DFT results

When CsNbS2 in P63/mmc, hexagonal is calculated with HSE06+D3, the average volume per atom is 21.0 Å3/atom.